Simulation summary

We ran r2SCAN+D3(BJ) on C6H10N2O4 (Ibam) (at 3 GPa) and found that its frequency of the lowest Γ-point optical mode (negative values denote imaginary frequencies) is 84.00 cm^-1.
We ran GAM on Cs2 H6 Si1 (Fm-3m, No. 225) (under uniaxial strain of +1% in the [001] direction) and found that its strain energy is 0.069 meV per atom and its uniaxial stress (tension positive) is 0.208 GPa.
When V2Pt2Se5Te3 (P3m1) is calculated with rVV10, the average DOS within approximately ±0.4 eV of the Fermi level is 0.590 states/eV per atom, the degree of spin polarisation around EF is 62.06 % and the max. atomic spin moment ms is 1.543 μ_B.
When Cd1 Mn1 Si1 (P4/nmm, No. 129) is calculated with rVV10 (remark: not the ground state), the average DOS within approximately ±0.2 eV of the Fermi level is 0.635 states/eV per atom, the degree of spin polarisation around EF is -23.03 % and the max. atomic spin moment ms is 1.865 μ_B.
We ran r2SCAN+D3(BJ) on TiV3S2Se4Te2 (P3m1) and found that its density is 5.521 g/cm^3, its ⟨dNN⟩ is 2.541 angstrom, its lattice parameter a is 3.334 angstrom, its c lattice constant is 26.12 angstrom and its ⟨d⟩ from the V site to its 6 NNs is 2.461 angstrom.
When Sc3Ni2Ag (P4/mmm) (+2.4% biaxial strain in the (100) plane) is calculated with OFR2, the theoretical band gap is 0.00 eV.
We ran DFT-r2SCAN on Ca1 Si1 Zn1 (P63/mmc, No. 194) (-0.75% (0001) biaxial strain) and found that its average DOS within approximately ±0.2 eV of the Fermi level is 0.221 states/eV per atom, its strain energy is 1.402 meV per atom and its average of the two in-plane principal stresses (tension taken as positive) is -1.298 GPa.
When ScInGa2N4 (P4/mmm) is calculated with DFT-r2SCAN, the lattice parameter a is 4.446 angstrom, the c lattice constant is 4.426 angstrom, the density is 6.743 g/cm^3 and the ⟨dNN⟩ is 2.213 angstrom.